the gas-phase dissociation PdCp2⁺ → PdCp + Cp⁺ | ωB97M-V//ωB97X-D3(BJ) (remark: not checked against measurements; a structure keeps a stray imaginary mode) | 0 K dissociation energy: 4.61 eV